DFT results

* HgTe (space group P3221), +1% biaxial strain in the (0001) plane: HSE06 hybrid DFT calculated E_g 1.26 eV; vs observed: unstrained HgTe (zincblende, F-43m): band gap 0.0 eV (298 K, zero-gap, direct)